DFT results

We ran r2SCAN+rVV10 on F3W in C2/m and found that its lattice constant a is 4.537 Å, its lattice parameter b is 7.856 Å, its c-axis length is 5.416 Å, its density is 8.636 g/cc, its mean NN distance is 2.053 Å and its β (conventional cell) is 106.3 degrees.
We ran r2SCAN meta-GGA on Mo2Ta2W3 in R-3m and found that its lattice constant a is 4.508 Å, its c-axis length is 19.44 Å, its density is 16.09 g/cc and its mean NN distance is 2.742 Å.
We ran r2SCAN meta-GGA on Ag2BaP2Sr in P-3m1 and found that its lattice constant a is 4.452 Å, its c-axis length is 8.633 Å, its density is 5.633 g/cc and its mean NN distance is 2.829 Å.
When Br4FeLi in I-4 is calculated with HSE06 hybrid DFT, the lattice constant a is 6.254 Å, the c-axis length is 10.72 Å, the density is 3.028 g/cc and the mean NN distance is 2.387 Å.
We ran r2SCAN+D3(BJ) on In3Te4 in R-3m (-1.5% axial strain in the [1-100] direction) and found that its lattice constant a is 4.226 Å, its c-axis length is 41.50 Å, its density is 6.569 g/cc, its mean NN distance is 2.916 Å, its d_min(In–first shell) is 2.851 Å and its maximum distance from In to its first-shell neighbors is 3.228 Å. Measurements on unstrained In3Te4 (hR7, R-3m) find a = 4.27, c = 40.9 Å.
We ran r2SCAN+rVV10 on At2Pb in Cmc2_1 and found that its lattice constant a is 4.613 Å, its lattice parameter b is 7.974 Å, its c-axis length is 14.54 Å, its density is 7.791 g/cc, its mean NN distance is 3.312 Å and its average distance between At and its 3 nearest neighbours is 3.312 Å.
We ran r2SCAN meta-GGA on N4NbTiW2 in Amm2 and found that its lattice constant a is 2.881 Å, its lattice parameter b is 5.643 Å, its c-axis length is 9.990 Å, its density is 11.54 g/cc and its mean NN distance is 2.154 Å.
We ran r2SCAN meta-GGA on Au2GeS3 in Cmc21 (remark: doubtful: two programs disagree under PBEsol) and found that its lattice constant a is 12.35 Å.
When FH2MgRb in P4/mmm is calculated with r2SCAN meta-GGA, the lattice constant a is 4.077 Å, the c-axis length is 4.098 Å, the density is 3.188 g/cc, the mean NN distance is 2.210 Å and the average distance between F and its 2 nearest neighbours is 2.049 Å.
When Pt2S3Se3Ta in P3m1 (-0.8% axial strain in the [1-100] direction) is calculated with r2SCAN+D3(BJ), the lattice constant a is 3.544 Å, the c-axis length is 16.91 Å, the density is 8.126 g/cc, the mean NN distance is 2.457 Å, the d_min(Pt–first shell) is 2.394 Å and the maximum distance from Pt to its first-shell neighbors is 2.473 Å.
When ordered LiCl0.5I0.5 in I-42d (+3% biaxial strain parallel to (001)) is calculated with r2SCAN meta-GGA, the lattice constant a is 6.119 Å, the c-axis length is 11.37 Å, the density is 2.750 g/cc, the mean NN distance is 2.507 Å, the d_min(Li–first shell) is 2.412 Å and the maximum distance from Li to its first-shell neighbors is 2.412 Å.
When Cs2F6NaZn in Fm-3m (at 16 GPa) is calculated with r2SCAN meta-GGA, the lattice constant a is 8.107 Å, the density is 5.836 g/cc, the mean NN distance is 2.124 Å, the d_min(Cs–first shell) is 2.869 Å, the maximum distance from Cs to its first-shell neighbors is 2.869 Å and the (V − V_0)/V_0 is -19.08 %.